| Formula | Symmetry | Case | Method | Result |
|---|---|---|---|---|
| Ti2W10Al3Cu | Fmm2 | +3% biaxial strain in the (001) plane | HSE06 | calculated energy band gap 0.0 eV |
| TiPd2 | I4/mmm | +3% uniaxial strain along [100] | PBEsol | near-Fermi-level density of states (DOS, window half-width ≈ 0.2 eV) 0.582 states/eV per atom; mean magnitude of the group velocity on the Fermi surface 3.654 10⁵ m/s; E(ε) − E(0) -5.575 meV per atom; uniaxial stress σ (positive in tension) -2.134 GPa |
| trigonal Mg1 O6 Si2 Zn1 | P3m1, #156 | - | HSE06 | calculated direct gap Eg,dir 2.885 eV; median optical transition energy 12.38 eV |
| ZrSnPtSe6 | R3 | at 1 GPa | rev-vdW-DF2 | volume 24 Å^3/atom |